Computed values

In7TaSe20 in P1 by r²SCAN+rVV10 -> volume per atom 28.9 Å3/atom